Computed values

LaNi4Si (space group Cmmm), interstitial N atom
functional: LDA
binding energy of a single interstitial N atom: -0.18 eV
volume occupied by a single inserted N atom: 10.4 Å3
Δμ_tot of the cell upon incorporation of a single N atom: 0.00 μ_B

hexagonal Pd2Ge, interstitial N atom
functional: r2SCAN
binding energy of a single interstitial N atom: -2.72 eV
volume occupied by a single inserted N atom: 9.4 Å3
Δμ_tot of the cell upon incorporation of a single N atom: 0.00 μ_B

Ti2GeSi3 (space group C2221), interstitial N atom
functional: r2SCAN
binding energy of a single interstitial N atom: -0.32 eV
volume occupied by a single inserted N atom: 8.3 Å3
Δμ_tot of the cell upon incorporation of a single N atom: 0.00 μ_B

Ni2B (space group I4/mcm), interstitial N atom
functional: r2SCAN
binding energy of a single interstitial N atom: -1.85 eV
volume occupied by a single inserted N atom: 10.3 Å3
Δμ_tot of the cell upon incorporation of a single N atom: 0.00 μ_B

Ni5Pt7 (space group C2/m), interstitial N atom
functional: r2SCAN
binding energy of a single interstitial N atom: -1.13 eV
volume occupied by a single inserted N atom: 8.7 Å3
Δμ_tot of the cell upon incorporation of a single N atom: -3 μ_B

Cd5ZnO6 (space group C2/m), interstitial N atom
functional: r2SCAN
remark: may include the filling of a band
binding energy of a single interstitial N atom: -3.87 eV

SrNb4O6 (space group P4/mmm), interstitial N
functional: r2SCAN
binding energy of a single interstitial N atom: 0.91 eV
volume occupied by a single inserted N atom: 4.9 Å3
Δμ_tot of the cell upon incorporation of a single N atom: 0.61 μ_B

NiIr3Si2 (space group P-4m2), interstitial N atom
functional: r2SCAN
binding energy of a single interstitial N atom: -1.59 eV
volume occupied by a single inserted N atom: 9.4 Å3
Δμ_tot of the cell upon incorporation of a single N atom: 0.00 μ_B

FeCo2B (space group Pnma), interstitial N atom
functional: r2SCAN
binding energy of a single interstitial N atom: -1.57 eV
volume occupied by a single inserted N atom: 5.2 Å3
Δμ_tot of the cell upon incorporation of a single N atom: -2.8 μ_B

Gd3Y5O12 (space group P1), interstitial N
functional: r2SCAN
remark: with one O atom pushed out of its site
binding energy of a single interstitial N atom: -3.67 eV
volume occupied by a single inserted N atom: 6.8 Å3

SrMg8Ga4 (space group I4/mmm), interstitial N atom
functional: r2SCAN
binding energy of a single interstitial N atom: 1.89 eV
volume occupied by a single inserted N atom: -0.3 Å3
Δμ_tot of the cell upon incorporation of a single N atom: 0.00 μ_B

Nb2Te3 (space group C2/m), interstitial N atom
functional: r2SCAN+rVV10
binding energy of a single interstitial N atom: -0.53 eV
volume occupied by a single inserted N atom: 10.2 Å3
Δμ_tot of the cell upon incorporation of a single N atom: 0.00 μ_B